Calculations on the (101) surface of tetragonal CdCoOS (P4/nmm) (thickness t = 10.2 Å) with DFT (r2SCAN) yield an electron affinity χ of 4.34 eV.
Calculations on the (10$\bar{1}$1) surface of rhombohedral Li$_2$SrAg$_2$P$_2$ (R$\bar{3}$m) (thickness t = 11.0 Å) with rev-vdW-DF2 yield an electron affinity χ of 3.46 eV.
With DFT-LDA, we obtain for the (100) surface of orthorhombic ordered Sn$_{0.5}$Ge$_{0.5}$S$_{0.5}$Se$_{0.5}$ (Pmmn) (thickness t = 8.0 Å) an electron affinity χ of 4.03 eV.
Calculations on the (110) surface of cubic Cs$_2$KRhF$_6$ (Fm$\bar{3}$m) (thickness t = 12.7 Å) with hybrid DFT (HSE06) yield an electron affinity χ of 1.72 eV.
Calculations on the (100) surface of orthorhombic ordered Sn$_{0.5}$Ge$_{0.5}$O$_2$ (Pmmm) (thickness t = 7.6 Å) with DFT-LDA yield an electron affinity χ of 6.39 eV.
Calculations on the (11$\bar{2}$0) surface of rhombohedral ZnAlPS (R3m) (thickness t = 13.4 Å) with hybrid DFT (HSE06) yield an electron affinity χ of 3.74 eV.
Calculations on a thin film exposing the (001) face of germanium ditelluride (thickness t ≈ 12 Å) with BEEF-vdW yield an electron affinity χ of 4.98 eV.
With hybrid DFT (HSE06), we obtain for the (100) surface of matlockite-type gadolinium oxychloride (thickness t = 7.8 Å) an electron affinity χ of 1.33 eV.
With DFT (PBEsol), we obtain for the (001) surface of monoclinic CsAuSe$_2$S (C2/c) (thickness t = 3.5 Å) an electron affinity χ of 2.92 eV.
Calculations on a freestanding sheet of monoclinic Hf$_3$Pt$_2$Se$_{10}$ (C2/m) (2-layer-thick film) with HSEsol yield an electron affinity χ of 4.60 eV.
With hybrid DFT (HSE06), we obtain for the (100) surface of orthorhombic ordered InP$_{0.2}$As$_{0.4}$Sb$_{0.4}$ (Imm2) (thickness t = 6.6 Å) an electron affinity χ of 4.29 eV.
With HISS, we obtain for the (010) surface of monoclinic GaAlS$_2$Se (Cm) (thickness t = 7.5 Å) an electron affinity χ of 3.61 eV.